Computed values

According to r2SCAN+D3(BJ), BrCa4ClH6 (No. 12) has a hole mass (harmonic mean over directions) of 0.262 m_e, a highest zone-centre vibration of the computed cell of 1179 cm⁻¹ and an energy of mixing from Ca2H3Br and Ca2H3Cl in the P-3m1 structure of 2.900 meV/atom.

According to DFT (PBEsol), KTaF6 (P42/mcm) (on the lattice of AgTaF6) has a lowest optical phonon at the zone centre (negative if imaginary) of -65.52 cm⁻¹, a mean electronic relative permittivity of 2.220, a long-wavelength refractive index (mean over directions) of 1.490 and a birefringence (extraordinary less ordinary index) of 0.009.

At the MACE-MPA-0 (machine-learned potential) level, Br4K2RbTl (No. 10) (+3.6% biaxial strain parallel to (001)) shows an energy relative to the unstrained cell of 4.213 meV/atom and a mean in-plane stress, positive in tension of 0.510 GPa.

According to DFT (PBEsol), KNaNb2O6 (No. 6) (biaxially strained by -2.25% in the (001) plane, cell otherwise fixed) has a theoretical band gap of 1.9 eV.

At the DFT (PBEsol) level, InGaAl2B2Sb6 (Cm) shows a bulk modulus of 59 GPa.

According to HSE06 hybrid DFT, Pb3SSeTe2Zn (No. 6) (uniaxially strained by +2.4% along [001]) has a theoretical smallest direct gap of 1.296 eV, an energy relative to the unstrained cell of 1.399 meV/atom and a uniaxial stress, positive in tension of 0.580 GPa.

At the LAK level, AlAs3BGaInSb (No. 6) (remark: doubtful: it includes the strain energy of another functional's geometry) shows an energy of mixing from AlInGaBAs4 and AlInGaBSb4 in the Pm structure of -9.695 meV/atom.

According to HSE06 hybrid DFT, Au2KPSe4 (No. 23) (pressurized to 1.5 GPa) (remark: without LO-TO splitting) has a top optical phonon of 445 cm⁻¹.

According to HSE06 hybrid DFT, Mo4ZrN4 (I4/m) has a theoretical band gap of 0.0 eV.

According to DFT-LDA, Pt2Mo-type Ni2V (No. 71) has a density of states within about 0.2 eV of the Fermi level of 0.821 states/eV per atom and a mean Fermi velocity of 3.663 10⁵ m/s.

At the DFT (PBEsol) level, BaO3Zn2 (No. 71) shows a theoretical band gap of 1.5 eV.

According to r2SCAN+SOC, AgAuCuSbTe4 (P222) has a density of states within about 0.2 eV of the Fermi level of 0.594 states/eV per atom.

According to PET-OMat-S (machine-learned potential), Mn2Sn (No. 139) has an elastic constant C11 of 54.68 GPa, an elastic constant C12 of 79.65 GPa, an elastic constant C13 of 27.79 GPa, an elastic constant C33 of 117.9 GPa and an elastic constant C44 of 51.91 GPa.

According to r2SCAN meta-GGA, Al2BP3 (No. 44) (+1.5% biaxial strain parallel to (001)) has a theoretical smallest direct gap of 1.536 eV.

According to PBEsol+DMFT, Heusler Co2FeGe (No. 225) (uniaxially strained by +1.6% along [111]) has a largest lasting moment of a d shell in the paramagnet of 2.581 μB and a largest instantaneous moment of a d shell of 2.767 μB.

According to DFT-LDA, CuGa3As2Te2 (P-4m2) (+1% biaxial strain in the (110) plane) has an energy relative to the unstrained cell of 1.287 meV/atom and a mean in-plane stress, positive in tension of 0.877 GPa.

According to WC, CuAu-ordered Ga0.5Al0.5As (pressurized to 2 GPa) has a theoretical band gap of 1.1 eV.

At the HSE06 hybrid DFT level, AsBeGeP (No. 9) shows an energy of formation of -0.3 eV per atom.

At the SevenNet-0 (machine-learned potential) level, AlGa2LaO6 (No. 148) shows a lowest optical phonon at the zone centre (negative if imaginary) of 103.9 cm⁻¹.

According to HSE06 hybrid DFT, Ti3Si4C7 (R3m) (+1% biaxial strain in the (10-10) plane) has a theoretical smallest direct gap of 1.966 eV, an energy relative to the unstrained cell of 3.117 meV/atom and a mean in-plane stress, positive in tension of 4.334 GPa.

At the HSE06 hybrid DFT level, rutile O2Sn shows a theoretical band gap of 2.8 eV. In experiments on it, the band gap is 3.5 eV (approximate).

At the revTPSS level, cubic GeMg2 (remark: doubtful: the gap is so narrow that the bands may be crossed or inverted) shows a theoretical smallest direct gap of 1.249 eV. In the lab, it shows a smallest direct gap of 1.64 eV (antifluorite, E0 transition at k = 0, tentative assignment, electroreflectance).

According to PET-OMat-S (machine-learned potential), CrFe4 (No. 139) has an energy of formation of 0.0 eV per atom.

At the PET-OMat-S (machine-learned potential) level, AsGa3In3Sb5 (No. 156) (remark: without LO-TO splitting) shows a top optical phonon of 207 cm⁻¹.

According to r2SCAN meta-GGA, AgCs3K2Sb2 (No. 166) has a volume of 42 Å³ per atom.

At the DFT-LDA level, MgCdO2 (Pmmn) shows a hole mass (harmonic mean over directions) of 1.294 m_e.

At the HSE06 hybrid DFT level, AgAl2CuTe4 (No. 121) shows a volume of 29 Å³ per atom.

According to DFT (PBEsol), In6P4SbAs (Cm) (+3% biaxial strain in the (010) plane) has a theoretical band gap of 0.0 eV.

At the PBE0+SOC level, B3P2Sb (P-4m2) shows a volume of 13 Å³ per atom.

At the DFT (PBEsol) level, Lu2O7Ti2 (No. 12) (remark: without LO-TO splitting) shows a top optical phonon of 841 cm⁻¹.

According to r2SCAN meta-GGA, NiAlSb (F-43m) has a volume of 17 Å³ per atom.

According to PET-OMat-S (machine-learned potential), WPdNi (Cmcm) has a lowest optical phonon at the zone centre (negative if imaginary) of 71.18 cm⁻¹.